Computed values

| Formula | Case | Functional | Remark | Peak cross-section of the O K-edge absorption (1st of 4 peaks) [Mb] | Peak cross-section of the O K-edge absorption (2nd of 4 peaks) [Mb] | Peak cross-section of the O K-edge absorption (3rd of 4 peaks) [Mb] | Peak cross-section of the O K-edge absorption (4th of 4 peaks) [Mb] |
|---|---|---|---|---|---|---|---|
| amorphous-phase InGaZnO4 | O atom (neighbours In at 2.07 Å (which has 5 O), In at 2.11 Å (5 O), In at 2.18 Å (6 O)), quenched, defect-free, sample ID 2, 1 eV broadening applied, energy calibrant: measured ZnO peak | r2SCAN with a full core hole | not checked against measurements; a learned potential made the glass | 1.20 | 0.59 | 0.65 | 0.53 |